Computed values

## La2CrAl3 (R-3m)
DFT-r2SCAN results
minimum Cr–Al interatomic distance: 2.84 Å
shortest La–La distance: 3.31 Å

## Ba$_2$AgAuZn (P2$_1$/m, #11)
DFT-r2SCAN results
electronic density of states N(E$_F$) with SO coupling: 0.57 per eV per atom

## HfZrRh6 (P4/mmm)
DFT-r2SCAN results
interband ε$_2$ at 0.5 eV: 22
interband ε$_2$ at 0.75 eV: 38
interband ε$_2$ at 1 eV: 58
interband ε$_2$ at 1.25 eV: 48
interband ε$_2$ at 1.5 eV: 37
interband ε$_2$ at 2 eV: 18

## CrIr (Pnma, #62), Ir-193 Moessbauer spectrometry
DFT-r2SCAN results
Ir Mössbauer isomer shift with respect to iridium metal: 1.06 mm/s

## ScAu$_3$ (Pmmn, #59)
DFT-r2SCAN results
elastic modulus c$_{11}$: 208 GPa
elastic modulus c$_{12}$: 100 GPa
elastic modulus c$_{13}$: 95.9 GPa
elastic modulus c$_{22}$: 160 GPa
elastic modulus c$_{23}$: 120 GPa
elastic modulus c$_{33}$: 225 GPa

## SrP$_3$N$_6$H (P2$_1$/c, #14)
DFT-HSE06 results
theoretical E$_{gap}$: 5.86 eV

## NbIr$_7$ (Fm$\bar{3}$m, #225)
DFT-r2SCAN results
unscreened free-electron (Drude) plasma energy: 7.44 eV
negative of the ratio of the real to the imaginary part of the permittivity at 633 nm: 0.21
total solar absorptance of an opaque surface: 28 %
visible light transmittance of a 10 nm film: 9 %
mean imaginary dielectric constant ε₂ due to interband transitions at wavelengths of 800 to 2500 nm: 57

## Cs2RbTl3Cl6 (C2/m)
r2SCAN+rVV10 shifted to the HSE06 gap results
refractive index n for 589 nm light polarised at 35° to the c axis: 1.83
index of refraction at 46° to the a-axis for a wavelength of 589 nm: 1.84
n (E ∥ b, λ = 589 nm): 1.84

## BaGa$_2$GeS$_6$ (BGGS) (P1, #1)
DFT-r2SCAN results
barium electric field gradient (V$_{zz}$): 1.24 ×10²¹ V/m²
asymmetry parameter of the electric field gradient at Ba: 0.67
Ba quadrupolar coupling constant C$_Q$ (absolute value): 7.07 MHz
position of the highest-frequency peak in the barium NQR spectrum: 3.79 MHz
germanium electric field gradient (V$_{zz}$): 1.56 ×10²¹ V/m²
asymmetry parameter of the electric field gradient at Ge: 0.43

## LaNiBi (F-43m)
DFT-HSE06 results
theoretical E$_{gap}$: 0.55 eV

## TiO$_2$ (titanium dioxide) (C2/m, #12)
DFT-r2SCAN results
elastic modulus c$_{11}$: 310 GPa
elastic modulus c$_{12}$: 140 GPa
elastic modulus c$_{13}$: 145 GPa
elastic modulus c$_{22}$: 450 GPa
elastic modulus c$_{23}$: 91.3 GPa
elastic modulus c$_{33}$: 175 GPa

## Cd2Ge3O8 (C2/m)
DFT-HSE06 results
theoretical direct band gap: 3.68 eV
theoretical energy gap including spin-orbit interaction: 3.60 eV

## Hf$_2$ZrPd$_4$Sb$_4$ (I$\bar{4}$2m, #121)
DFT-r2SCAN results
electron band mass: 0.87 m_e

## K$_2$BaThS$_4$ (P2/m, #10)
r2SCAN+rVV10 results
theoretical direct gap E$_g$,dir with spin-orbit coupling included: 2.64 eV

## La2CuGa (P4/mmm)
DFT-r2SCAN results
minimum La–Cu interatomic distance: 3.19 Å
minimum La–Ga interatomic distance: 3.24 Å

## V$_2$FeCo$_9$ (P4/mmm, #123)
DFT-r2SCAN results
interband ε$_2$ at 0.5 eV: 61
interband ε$_2$ at 0.75 eV: 57
interband ε$_2$ at 1 eV: 59
interband ε$_2$ at 1.25 eV: 55
interband ε$_2$ at 1.5 eV: 56
interband ε$_2$ at 2 eV: 33

## Ba$_4$ZnGa (P4/mmm, #123)
r2SCAN+rVV10 results
modulus of rigidity (G): 10.1 GPa
E: 25.2 GPa
Poisson's ratio (μ): 0.24
calculated density: 4.43 g/cc
bulk modulus of elasticity: 15.6 GPa
universal anisotropy index (5G_V/G$_R$ + K$_V$/K$_R$ − 6): 0.57

## Pd$_4$Pt$_5$Zn$_2$ (C2/m, #12)
DFT-r2SCAN results
N(E$_F$): 1.10 per eV per atom

## RbKUS$_4$ (Cmcm, #63)
r2SCAN+rVV10 results
V/N: 30.3 Å3/atom

## Rb$_2$Pt(H$_2$O$_2$)(CN)$_4$ (C2/c, #15)
DFT-r2SCAN results
elastic modulus c$_{44}$: 6.0 GPa
elastic modulus c$_{55}$: 7.9 GPa
elastic modulus c$_{66}$: 9.7 GPa
elastic modulus c$_{15}$: 1.2 GPa
elastic modulus c$_{25}$: -1.9 GPa
elastic modulus c$_{35}$: -0.9 GPa

## Sc6SbP3S2 (C2/m)
DFT-r2SCAN results
⟨V$_{Bader}$⟩(Sc): 10.9 Å^3
⟨V$_{Bader}$⟩(Sb): 33.3 Å^3
⟨V$_{Bader}$⟩(P): 27.6 Å^3
⟨V$_{Bader}$⟩(S): 26.6 Å^3

## YInSe$_3$ (P3m1, #156)
r2SCAN+rVV10 results
dE_g/dP: 104 meV/GPa
theoretical dE_g/d ln V: -3.52 eV
theoretical direct-gap volume deformation potential a$_V$: -3.52 eV
bulk modulus of elasticity: 33.9 GPa

## Ba3Mg4Ag2 (C2/m)
DFT-r2SCAN results
hyperbolic bandwidth: 0.00 eV
mean imaginary dielectric constant ε₂ due to interband transitions at wavelengths of 800 to 2500 nm: 32

## Gd2(C3H2O6)3·6H2O (R32)
DFT-HSE06 results
theoretical E$_{gap}$: 5.83 eV